Computed values

cubic barium hexafluorostannate (space group Fm-3m), (001)-oriented surface, 4.5 Å thick film by HSE06 → γ_surf 0.27 J m⁻²
monoclinic Ga2Si2O7 (space group P21/c), (010)-oriented surface, 14.1 Å thick film by SevenNet-l3i5 (machine-learned potential) → γ_surf 1.07 J m⁻²
orthorhombic SrMg2Ag (space group Cmcm), (001)-oriented surface, 16.9 Å thick film by WC (remark: doubtful: it includes the strain energy of another functional's geometry) → γ_surf 0.78 J m⁻²
monoclinic HfW3C4 (space group C2/m), (010)-oriented surface, 4.7 Å thick film by PBEsol → γ_surf 3.13 J m⁻²